DFT results

* intermetallic HoMgIn [P6̄2m]: r²SCAN density ρ 6.76 g/cm³, E_hull (compound itself excluded from the hull) -98 meV per atom, DOS at the Fermi level 0.13 per eV per atom
* intermetallic ThAl₃ [P6₃/mmc]: r²SCAN density ρ 6.12 g/cm³, E_hull (compound itself excluded from the hull) -36 meV per atom, E_coh 4.61 eV/atom, DOS at the Fermi level 0.55 per eV per atom; vs experiment: density 6.14 g/cm³ (hexagonal, powder, experimental density; X-ray density is identical)
* Cu8MnAl7O16 [C2/m]: B3LYP density ρ 5.03 g/cm³, E_hull (compound itself excluded from the hull) 14 meV per atom
* potassium strontium tantalum oxide (KSr₂TaO₅) [Immm]: r2SCAN+rVV10 density ρ 5.60 g/cm³, E_hull (compound itself excluded from the hull) 8 meV per atom, E_coh 6.06 eV/atom
* uranium nickel carbide (U₄Ni₂C₅) [Pmmm]: r²SCAN density ρ 12.49 g/cm³, E_hull (compound itself excluded from the hull) 30 meV per atom, E_coh 6.54 eV/atom, DOS at the Fermi level 0.60 per eV per atom
* Mn6GeSi [C2/m]: r²SCAN density ρ 6.75 g/cm³, E_hull (compound itself excluded from the hull) 42 meV per atom, E_coh 3.67 eV/atom, DOS at the Fermi level 0.61 per eV per atom
* ScZr₃BN₃ [Pm3̄m]: r²SCAN density ρ 6.17 g/cm³, E_hull (compound itself excluded from the hull) 26 meV per atom, E_coh 6.94 eV/atom, DOS at the Fermi level 0.16 per eV per atom
* cesium barium niobium oxide (CsBa₂Nb₃O₁₀) [P4/mmm]: r²SCAN density ρ 5.63 g/cm³, E_hull (compound itself excluded from the hull) -9 meV per atom, E_coh 6.33 eV/atom
* intermetallic MoZn₃ [Pm3̄m]: PBEsol density ρ 8.81 g/cm³, E_hull (compound itself excluded from the hull) -41 meV per atom, DOS at the Fermi level 0.24 per eV per atom
* intermetallic CoCu₃ [R3̄m]: r²SCAN density ρ 9.15 g/cm³, E_hull (compound itself excluded from the hull) 69 meV per atom, E_coh 4.03 eV/atom, DOS at the Fermi level 0.46 per eV per atom
* hafnium zirconium nitride (HfZr₂₃N₁₂) [Pmm2]: r²SCAN density ρ 7.00 g/cm³, E_hull (compound itself excluded from the hull) 1 meV per atom, E_coh 6.79 eV/atom, DOS at the Fermi level 0.43 per eV per atom
* LaNiCuSn2 [P4/nmm]: r²SCAN density ρ 7.96 g/cm³, E_hull (compound itself excluded from the hull) -7 meV per atom, E_coh 4.34 eV/atom, DOS at the Fermi level 0.42 per eV per atom